Calculated properties

According to optB88-vdW//rev-vdW-DF2, the reaction CH3OH* → CH3* + OH* on Rh(111) precovered with 3.0 PF3 per nm² (1.01 nm² cell) (remark: not checked against measurements) has a Δ_rE for separately adsorbed species of 0.06 eV.
According to r2SCAN+rVV10//rev-vdW-DF2, formation of cyclo[CH(Si)CHCHCHCH]* and Cl* from cyclo[CH(SiCl)CHCHCHCH]* on the Ti5Si3(0001) facet with Si/Ti termination (remark: not checked against measurements; run without spin, with rev-vdW-DF2's change with spin added; the program warned about an electronic state) has a Δ_rE for separately adsorbed species of -1.30 eV.
According to RPBE//r2SCAN+rVV10, the ligand transfer F* + BCl3 → Cl* + BFCl2, which hands Cl to a top Sc atom (originally bonded to 5 F; already with 1 Cl in place of as many F) on ScF3(100) surface at its five-coordinated site (surface unit cell of 1.62 nm²) (remark: not checked against measurements; other bonds change too; the product has a lower form) has a reaction energy from the separated reactants to the separated products of 0.42 eV and an energy change on desorption of the gaseous product of -0.45 eV.
At the rev-vdW-DF2//r2SCAN+rVV10 level, the reaction O-GaMe2* + O3 → O-GaMe(OOOMe)* (oxidant's insertion; following O-H* + GaMe3 → O-GaMe2* + CH4; the grafted Ga is bonded to one O and one OH of the surface) on OH-terminated α-cristobalite SiO2(101), 4.9 single SiOH/nm² (surface cell area 1.63 nm²) (remark: not checked against measurements) shows an energy of reaction, from isolated reactants to product of -2.71 eV and an energy change from the separated reactants to the product, at the best site located of -2.82 eV.